Simulation summary

With r2SCAN meta-GGA, we obtain for InTaS2 (space group P-6m2, no. 187) an E_form of -1.01 eV atom⁻¹. With r2SCAN+U, we obtain for manganese fluosilicate (space group R-3, no. 148) an E_form of -3.29 eV atom⁻¹.